Simulation summary

[SevenNet-0 (machine-learned potential)] Fe3Pt in P63/mmc: C44 = 17.87 GPa, Poisson's ratio (Hill) = 0.414, aggregate compressional wave velocity VP = 3.981 km/s, transverse elastic wave velocity in the polycrystal = 1.528 km/s, elastic-constant Debye temperature TD = 218.8 K
[MACE-MPA-0 (machine-learned potential)] LaYSbO2 in I4mm, point defect C_{O}, 1 out of 10: energy of substitution = 8.10 eV
[vdW-DF-cx] Nb6RhAu in Pm-3, point defect Pt_{Au}, 1 out of 4: DOS within ~0.4 eV of EF = 1.042 states/eV per atom
[r²SCAN] VGe2O6 in C2/c, (001) slab, thickness t = 10.4 Å: vacuum work function = 7.13 eV
[GAM] YRh2PtB in P2/m, Zr substituting for Y, 1 in 6 (remark: doubtful: it includes the strain energy of another functional's geometry): energy of substitution = 0.66 eV
[HSE] La3YSb4 in Cmmm, neutral point defect v_{Sb} (next to 5 La and 1 Y), supercell size: 32 atoms: DOS within ~0.4 eV of EF = 0.234 states/eV per atom
[HSEsol] copper monoxide in P4_2/mmc, point defect Pd_{Cu}, 25% Pd substitution: DOS within ~0.4 eV of EF = 0.384 states/eV per atom
[GGA-PBEsol] Ti4CO in I4_1md, (110) slab, thickness t = 7.4 Å: DOS within ~0.2 eV of EF = 1.254 states/eV per atom
[HSE] dipotassium trisulfide in Cmc2_1, (100) slab, thickness t = 14.3 Å: ionization potential (IP) = 5.29 eV
[MACE-MPA-0 (machine-learned potential)] YPt2Cu2 in I4/mmm: Hill shear modulus = 30.67 GPa, VRH Young's modulus = 84.99 GPa, C11 = 143.6 GPa, C12 = 97.95 GPa, C13 = 115.2 GPa, C33 = 201.3 GPa
[vdW-DF3-opt2] Hf2InTe4 in P2/m, point defect Ta_{Hf} (site 1 of 2), 1 out of 8: DOS within ~0.4 eV of EF = 0.408 states/eV per atom
[GGA-PBEsol] SrNi2F6 in P-31m: net spin moment = 0.44 μB/atom
[r²SCAN+D3(BJ)] LuH2O2Cl in Pnma, point defect N_{O} (site 2 of 2), 12.5% N substitution: net spin magnetic moment per cell = 1 μ_B
[GGA-PBEsol] MgZn6Ga2 in Immm: DOS within ~0.4 eV of EF = 0.333 states/eV per atom
[HSE] NbV2 in P6_3/mmc, point defect Mo_{V} (6-fold site), 4.17% Mo substitution: DOS within ~0.4 eV of EF = 0.624 states/eV per atom
[r²SCAN] Sc2CoAl4Ge2 in I4/mmm, point defect Cu_{Ge}, 1 out of 8: DOS within ~0.4 eV of EF = 0.337 states/eV per atom